Calculated properties

- α-AlF<sub>3</sub> [R-3c], carbon incorporated on the fluorine sublattice (C<sub>F</sub>): r²SCAN with HSE06 band edges (remark: such peaks were too low in GaN) emission peak if radiative (electron capture at charge +1) 3.15 eV
- Y<sub>3</sub>Al<sub>5</sub>O<sub>12</sub> garnet, interstitial phosphorus (P<sub>i</sub>): r²SCAN with HSE06 band edges (remark: a lower state may be missing; such peaks were too low in GaN) emission peak if radiative (hole capture at charge -1) 2.89 eV
- tetragonal PbTiO<sub>3</sub> [P4mm], copper incorporated on the lead sublattice (Cu<sub>Pb</sub>): r²SCAN with HSE06 band edges (remark: such peaks were too low in GaN; this method missed its lab check on levels) emission peak if radiative (hole capture at charge -1) 1.13 eV
- zinc-blende GaP [F-43m], F on P's site: r²SCAN with HSE06 band edges (remark: such peaks were too low in GaN) emission peak if radiative (electron capture at charge +2) 1.10 eV
- Dy2O3 [Ia-3], Ta on Dy's site, on the 24d site with 6 O neighbours at a mean 2.28 Å: r²SCAN with HSE06 band edges (remark: a charge may not be stable; such peaks were too low in GaN) emission peak if radiative (hole capture at charge +1) 3.58 eV
- alpha-quartz SiO<sub>2</sub> [P3<sub>2</sub>21], vanadium incorporated on the silicon sublattice: r²SCAN with HSE06 band edges (remark: such peaks were too low in GaN; this method missed its lab check on levels) emission peak if radiative (electron capture at charge +1) 3.28 eV
- 2H-MoS2 [P63/mmc], interstitial Al: r²SCAN+rVV10 with HSE06 band edges (remark: a lower state may be missing; such peaks were too low in GaN) emission peak if radiative (electron capture at charge +2) 0.99 eV
- ZnInGaO4 [R3m], Ir on Ga's site: r²SCAN with HSE06 band edges (remark: such peaks were too low in GaN) emission peak if radiative (electron capture at charge +2) 1.33 eV
- bixbyite Sc<sub>2</sub>O<sub>3</sub>, titanium incorporated on the scandium sublattice (Ti<sub>Sc</sub>), on the 8a site with 6 O neighbours at a mean 2.12 Å: r²SCAN with HSE06 band edges (remark: such peaks were too low in GaN; this method missed its lab check on levels) emission peak if radiative (hole capture at charge 0) 3.03 eV
- α-Si<sub>3</sub>N<sub>4</sub>, lead incorporated on the silicon sublattice (Pb<sub>Si</sub>), on the 6c site with 4 N neighbours at a mean 1.74 Å: r²SCAN with HSE06 band edges (remark: such peaks were too low in GaN) emission peak if radiative (electron capture at charge -1) 2.33 eV
- cubic BN, interstitial oxygen (O<sub>i</sub>): r²SCAN with HSE06 band edges (remark: a lower state may be missing; such peaks were too low in GaN) emission peak if radiative (electron capture at charge +1) 3.60 eV
- Si<sub>2</sub>ON<sub>2</sub> [Cmc2<sub>1</sub>], interstitial chlorine (Cl<sub>i</sub>): r²SCAN with HSE06 band edges (remark: a lower state may be missing; such peaks were too low in GaN) emission peak if radiative (electron capture at charge 0) 3.20 eV